crystal & symmetry & case & theory & remark & result \\
\hline
amorphous ternary oxide containing indium and gallium in a mole ratio of 1 to 1 & - & O atom (bonded to 1 In and 2 Ga; 2.65 Å from the defect) at an O vacancy holding one H (charge -1; as H on metal; the missing O was bonded to 3 In and 1 Ga; nearest metals In at 1.6 Å, Ga at 1.7 Å, In at 2.4 Å, In at 2.4 Å and Ga at 3.6 Å) & r2SCAN & not checked against measurements; a learned potential made the glass; metals trap two of the electrons, and in HSE06 such forms are almost never as stable as charge +1; without the cell's charged background, about 0.2 eV higher per unit of positive charge; with the core hole its sign may differ & O 1s binding energy shift without final-state effects, relative to the O average in the defect-free film 0.82 eV; ΔEB(O 1s, initial state) with respect to the same site in the defect-free cell 0.17 eV \\
adsorbate-free 4H-SiC(11-20) surface & - & surface Si atom (bonded to 3 C, and to C of the adsorbate; 0.1 Å below the adsorbate-free surface's top heavy atom; Si-C 1.82 to 1.92 Å, Si-adsorbate C 1.91 Å) beside intact adsorbed aniline, adsorbed at a surface density of 0.93 × 10¹⁴ per cm² & r²SCAN ΔSCF on r²SCAN+rVV10 geometries & - & binding energy Eb of the silicon 2p3/2 level with respect to the vacuum level of the surface without adsorbates (calibrated to one measured line) 105.32 eV; ΔBE(Si 2p3/2) vs. the substrate peak -0.22 eV; initial-state term of ΔEB(Si 2p3/2) relative to the substrate line -0.36 eV; final-state relaxation term in BE(Si 2p3/2) − BE(substrate Si 2p3/2) 0.14 eV \\
amorphous SiO2 with 4.1 OH/nm² & - & band of the bend of OH bonded to Si (the highest in wavenumber of 3 such; one mode per cell) at the reacting site before the step O-H* + SiMe3(NEt2) → O-SiMe2(NEt2)* + CH4, computational cell 1.5 nm² in area & PBEsol & not checked against measurements; one small patch, and a learned potential made the glass & integrated IR absorption intensity per cell, polarised along the surface normal 21 km/mol \\
cubic ordered Mg0.75Cd0.25Te & P-43m & Pt atom occupying a Mg lattice site (Pt_Mg), ordered alloy & HSE06 & a charge may not be stable & lowest stable charge state -2 e \\
GaN (gallium(III) nitride) & - & N vacancy adjacent to a Zn atom occupying a Ga lattice site (V_N–Zn_Ga), charge +1, spin 1/2, about Cs symmetry, nucleus: Ga with 4 N at 1.93 to 1.98 Å, 3.07 Å from the atom with the most spin, mean of 2 alike & HSE06 & this charge is never the stable one; rough, as it's sensitive to the k-mesh; the isotropic part lacks core polarization & gallium-69 contact hyperfine constant 20.8 MHz; b(⁶⁹Ga) (axial hf term, A∥ = a + 2b) 1.56 MHz \\
SiHCl2* → SiHCl* + Cl* on the Si/Ti-terminated C54-TiSi2(131) surface (lattice parameters a < b < c) & - & - & rev-vdW-DF2 & not checked against measurements & ΔE_rxn (species adsorbed separately) -0.87 eV \\
Mn occupying a Ru site at the coincidence-site-lattice Σ9 (221)[1-10] symmetric tilt boundary in CsCl-type RuAl & - & 1 solute atom per 0.80 nm² & RPBE & not checked against measurements & segregation energy at the most stable site, relative to a substitutional site in bulk RuAl (negative = favorable segregation) -0.31 eV \\
gaseous SbH2Ph & - & name: dihydrido(phenyl)antimony & binary-encounter-Bethe (BEB) theory on Hartree-Fock orbitals with an ωB97M-V threshold & this method missed its lab check & total electron-impact ionization cross section at the peak 17.9 Å² \\
gaseous VCl3(OtBu)⁺ & - & singlet, cation of: (tert-butoxo)trichlorovanadium & ωB97X-D3(BJ) & - & E_ZPE 3.570 eV \\
monoclinic InGaZnO4 (IGZO) & P2/m & Zn vacancy adjacent to a N atom occupying an O lattice site (V_Zn–N_O), cations ordered, before electron capture at the O site with 3 In + 1 Zn (2.12 Å mean bond length), after it at the O site with 2 Ga + 2 Zn (1.99 Å mean bond length), net moment 0 μB at charge +3 and 1 μB at charge +2 & HSE06 & it has rearranged away from the named sites; the same atoms are lower as another defect & ΔQ (+3/+2) 3.18 amu^½ Å; largest atomic displacement between the +3 and +2 charge states 0.20 angstrom \\
magnesium-doped Hf0.75Zr0.25O2 in the polar Pca2_1 phase, Mg on 6.25% of cation sites with compensating V_O on 3.12% of O sites & - & fully relaxed, single Hf23Zr7Mg2O62 SQS & r²SCAN+rVV10 & - & density ρ 9.032 g/cm^3; ω_eff of the polar phonons 305 cm-1 \\
gas-phase ion-pair formation e⁻ + CoCp(py) → Co(py)⁺ + Cp⁻ + e⁻ & - & py: pyridine & ωB97M-V//ωB97X-D3(BJ) & not checked against measurements & 0 K thermochemical threshold energy 7.20 eV \\
CH on Ni/Si-terminated NiSi(111) with 13.0 preadsorbed O atoms/nm² & - & slab area 1.16 × 10⁻¹⁴ cm² per cell & rev-vdW-DF2 & the surface itself rearranges; the layer rearranges into a lower form than its reference; the layer has a lower arrangement that the search missed; may include a further rebuilding of the surface & shortest adsorbate-to-substrate C–Si bond distance 1.80 angstrom; shortest adsorbate-to-substrate C–Ni bond distance 2.01 angstrom; length of the C–H bond in the adsorbed state 1.10 angstrom \\
Si3N4(0001) (β phase, NH2: 6.0 nm⁻², NH: 6.0 nm⁻²) & - & Sb atom (in C4H12N2Sb; bonded to 2 N, and to N of the surface) of the adsorbed product of the step N-H* + Sb(NMe2)3 → N-Sb(NMe2)2* + HNMe2, adsorbed at a surface density of 0.67 × 10¹⁴ per cm² & r²SCAN ΔSCF on r²SCAN+rVV10 geometries & not checked against measurements; the product may have lower forms & initial-state part of the Sb 3d5/2 shift (relative to Sb bonded to 3 N in gaseous Sb(NMe2)3) -0.24 eV \\
bare rutile-phase TiO2 (110) substrate & - & Al atom (in C2H6Al; bonded to 2 C, and to 2 O of the surface) of the adsorbed product of the step AlMe3 → AlMe2* + Me*, adsorbed at a surface density of 0.87 × 10¹⁴ per cm² & HSE06 ΔSCF on r²SCAN+rVV10 geometries & its lab check passed, but had no case like this; its calibration, in a metal, may not carry over; the product may have lower forms & binding energy Eb of the aluminum 2p3/2 level with respect to the vacuum level of the surface without adsorbates (calibrated to one measured line) 78.48 eV \\
clean surface of HfO2 in the amorphous phase & - & surface Hf atom (bonded to 5 O, and to Cl of the adsorbate; 1.7 Å below the adsorbate-free surface's top heavy atom) beside reacted SiMe3Cl (split into C3H9Si (on O) and Cl (on Hf)), adsorbed at a surface density of 0.84 × 10¹⁴ per cm² & PBEsol ΔSCF on r²SCAN+rVV10 geometries & its lab check passed, but had no case like this; one small patch, and a learned potential made the glass; other products may be lower; less sure for a transition metal in a compound & ΔBE(Hf 4f7/2) vs. the substrate peak 0.22 eV \\
rhombohedral LAO & - & Cl interstitial (Cl_i), under the most favourable growth conditions for the dopant, Δμ_Cl = -1.27 eV relative to the elemental phase & r²SCAN with HSE06 band edges & a lower state may be missing; not converged with the cell's size; not checked against measurements & formation energy in the 0 charge state with the Fermi level at the valence band maximum 8.37 eV \\
ZrSiO4 & I41/amd & N on O's site next to a vacancy of O, charge +2, spin 1/2, about Cs symmetry & PBEsol on HSE06 geometries & - & total spin population on the N atoms 0.79 electrons; total spin population on the O atoms 0.21 electrons; total spin population on the Si atoms 0.01 electrons; total spin population on the Zr atoms -0.02 electrons \\
rutile stannic oxide & - & Ga atom occupying a Sn lattice site adjacent to a F atom occupying an O lattice site (Ga_Sn–F_O), charge +1, spin 1/2, about Cs symmetry, nucleus: Sn with 6 O at 2.05 to 2.09 Å, 4.86 Å from the atom with the most spin, mean of 2 alike & HSE06 & the isotropic part lacks core polarization & smallest-magnitude principal value of the ¹¹⁹Sn hyperfine tensor 10.9 MHz; intermediate-magnitude principal value of the ¹¹⁹Sn hyperfine tensor 12.8 MHz; largest-magnitude principal value of the ¹¹⁹Sn hyperfine tensor 12.9 MHz \\
bond-breaking step MoO2Cl2* → MoO2Cl* + chlorine adatom on molybdenum (321) with a preadsorbed CH3 density of 7.2 nm⁻² & - & slab area 1.11 × 10⁻¹⁴ cm² per cell & RPBE//rev-vdW-DF2 & the barrier may be too high, as the path starts above the reactants' lowest state; the layer rearranges into a higher form than its reference, and a lower one may exist; the search may have missed a lower arrangement of the layer; no saddle was found on the path & barrier along the proposed path, relative to the gas-phase reactant -0.31 eV \\
MoSi2 & I4/mmm & free-standing 1.65 nm diameter [110] nanowire, 72 atoms per repeat, as Mo24Si48, 300 K, current along the wire & r2SCAN & not checked against measurements & ballistic conductance Gb with EF shifted by +0.2 eV 7.06 G₀ \\
N2H4* dissociation to 2 NH2* on the Rh(211) surface covered with 9.4 NH per nm² & - & slab area 1.07 × 10⁻¹⁴ cm² per cell & rev-vdW-DF2 & this method missed its lab check on clean surfaces' barriers; the barrier may be too high, as the path starts above the reactants' lowest state; the layer rearranges into a higher form than its reference, and a lower one may exist; any barrier to entering the layer is left out & apparent activation barrier, referenced to the gas-phase reactant 0.14 eV \\
hexagonal Ru (ruthenium metal) & P63/mmc & Ti_Ru–S_Ru defect pair, 96-site cell, d_pair = 3.26 Å, site-to-site distance 3.79 Å, 4 host neighbors in common & r2SCAN & - & relaxation volume change ΔV_rel on pairing 0.3 Å3; max. displacement of a matrix atom 0.06 angstrom; Ti Bader charge 1.42 e; nearest Ti–Ru separation 2.64 angstrom; displacement of Ti from the ideal lattice site 0.02 angstrom; S Bader charge -0.54 e \\
hexagonal AlTa2C & P63/mmc & Ni atom occupying a C lattice site (Ni_C) & r2SCAN & - & Ni site moment, m(Ni) 0 Bohr magnetons; defect relaxation volume 12.2 Å3; nearest Ni–Ta separation 2.31 angstrom \\